Calculated properties

PtAl4Sn (No. 123); PET-OMat-S (machine-learned potential); bulk elastic modulus: 78 GPa
Nb5W (No. 12); PET-MAD-S 1.6 (machine-learned potential); bulk elastic modulus: 121 GPa
SrCaCd2Sn2 (No. 156); DFT (PBEsol); bulk elastic modulus: 46 GPa
MnFe2Ga3 (No. 65); DFT (PBEsol); bulk elastic modulus: 113 GPa
Al3PAsSb (No. 156); DFT-LDA; bulk elastic modulus: 71 GPa
YTeO (No. 64); SevenNet-l3i5 (machine-learned potential); bulk elastic modulus: 84 GPa
Cu4SiGeTe6 (No. 8); SevenNet-0 (machine-learned potential); bulk elastic modulus: 50 GPa
FeCd3Se4 (No. 111); MACE-MPA-0 (machine-learned potential); bulk elastic modulus: 42 GPa
TiRhBi (F-43m); DFT-LDA; bulk elastic modulus: 150 GPa
ScPtPd2 (No. 123); PET-OMat-S (machine-learned potential); bulk elastic modulus: 158 GPa
LiFeTi2O6 (No. 146); rigid-ion Morse (force field) (remark: not the ground state); bulk elastic modulus: 172 GPa
Cs2CdGeS4 (No. 82); DFT (PBEsol); bulk elastic modulus: 28 GPa
RaMgBiH (No. 156); DFT (PBEsol); bulk elastic modulus: 32 GPa
Na2NiZnO4 (No. 10); PET-MAD-S 1.6 (machine-learned potential); bulk elastic modulus: 125 GPa
ZrTa2Rh9 (No. 164); PET-OMat-S (machine-learned potential); bulk elastic modulus: 242 GPa
MnFe2Hf3Sb6 (No. 162); DFT (PBEsol); bulk elastic modulus: 126 GPa